Computed values

Calculations on a Si atom (bonded to 3 O at 1.58 to 1.60 Å and 1 F at 1.68 Å; bonded to the added F; 2.0 Å into the amorphous SiO2 from the interface at the Ga face (0001) of GaN) at an O vacancy with added F (charge 0; spin moment 1 μB; 1.0 Å into the amorphous SiO2 from the interface at the Ga face (0001) of GaN) in a stack of SiO2/GaN (polar faces) with PBEsol ΔSCF on HSE06 geometries (remark: atoms' shifts narrowly missed their lab check; one small model of the interface; the frozen core made Si's shifts 12% too large in test molecules) yield an initial-state part of the defect-induced Si 2p BE shift (same atom, with vs. without the defect) of 0.74 eV and a ΔEB^final(Si 2p), screening term only, vs. the same atom without the defect of 0.13 eV.